MoSSe (No. 187) (-0.5% uniaxial strain along [11-20]) was studied in GFN1-xTB (tight binding) (remark: doubtful), where its hole mass (harmonic mean over directions) equals 1.468 m_e.

Au₂Ge₂S₅ (No. 164) was studied in GGA-PBE, where its formation energy equals 0.06 eV per atom.

Within GFN1-xTB (tight binding), W₂MoVS₈ (No. 25) is found to have a density of states within about 0.4 eV of the Fermi level of 0.385 states/eV per atom, a shear modulus (Hill average) of 26.15 GPa, a Young's modulus (Hill average) of 67.29 GPa and a Poisson's ratio (Hill average) of 0.287.

W₃MoGe₃Si₅ (No. 99) was studied in PET-OMAD-S (machine-learned potential), where its bulk modulus equals 199 GPa.

A sheet of H2ZnO2 (+2% biaxial strain in its plane) was studied in GGA-PBE, where its ionization energy equals 3.95 eV.

Na₃ZnYSe₄ (No. 215) was studied in PET-OMat-S (machine-learned potential), where its elastic constant C11 equals 40.61 GPa, its elastic constant C12 equals 28.06 GPa and its elastic constant C44 equals 0.25 GPa.

Within rev-vdW-DF2, PdBi₂S₆ (No. 12) is found to have a formation energy of -0.31 eV per atom.

Within GGA-PBEsol, SrAl2TiO6 (R32) is found to have an electron effective mass of 1.39 electron masses.

Within GGA-PBE, CoTaN₂ (No. 187) is found to have a magnetic moment of 0.63 μB per atom.

Within GGA-PBE, Ag₂S (disilver sulfide) (No. 224) (remark: without LO-TO splitting) is found to have a highest zone-center phonon of 349 cm⁻¹.

Within PET-MAD-S 1.6 (machine-learned potential), RbOs2O6 (Fd-3m) (+1.5% uniaxial strain along [001]) is found to have an energy relative to the unstrained cell of 1.749 meV/atom and a uniaxial stress, positive in tension of 2.568 GPa.

ordered MnSe₀.₅Te₀.₅ (No. 187) was studied in rSCAN, where its magnetic moment equals 0.00 μB per atom.